## Hf8Fe11Co4Zn (Pmm2)
r²SCAN results
E_form: -0.24 eV per atom

## YFe2Co2 (I4/mmm)
r²SCAN results
calculated E_gap: 0.00 eV